First-principles data

HSE06 run on RuCuZn2 in R-3m finished: calculated energy gap = 0.00 eV